compound	symmetry	functional	result
spinel CdLu2Se4	-	GW (G₀W₀@r2SCAN)	computed electronic band gap 2.02 eV
BaAuIn	Pnma	PBE	ΔE_f -0.63 eV/atom
AlSiP	P3m1	r²SCAN	density 2.32 g/cc; E_compound − E_competing phases 58 meV per atom; atomization energy per atom 4.32 eV/atom
LiSi2B	C2221	PBE	density 2.33 g/cc; E_compound − E_competing phases 73 meV per atom; atomization energy per atom 4.32 eV/atom; total DOS at the Fermi energy 0.03 per eV per atom